DFT results

A Ge-on-Te substitution in BiSbTe<sub>3</sub> (space group P2/m) (ordered alloy, 2n site with mixed 1 Sb / 2 Bi coordination, mean neighbour distance 3.04 Å) was studied in hybrid DFT (HSE06), where its nearest-neighbour Ge–Te distance, charge state 0 equals 2.75 Å, its off-center displacement of Ge (charge state 0) equals 0.31 Å, its nearest-neighbour Ge–Sb distance, charge state -2 equals 2.78 Å and its off-center displacement of Ge (charge state -2) equals 0.26 Å.